DFT results

crystal & space group & theory & calculated bandgap energy [eV] \\
\hline
alpha-CoV2O6 & C2/m & DFT (r2SCAN) & 1.34 \\